DFT results

r2SCAN meta-GGA run on N_O in a-InGaZnO₄, O site with d(O–Ga) = 1.83 Å and d(O–Zn) = 1.93, 1.96 Å in the defect-free cell, εF at CBM, μ = ½E(N₂) and ½E(O₂) (remark: a learned potential made the glass; not checked against measurements, and a related check on crystals missed; a single hole may be bound too weakly; one site in one model) finished: E^f (q = 0) = 4.21 eV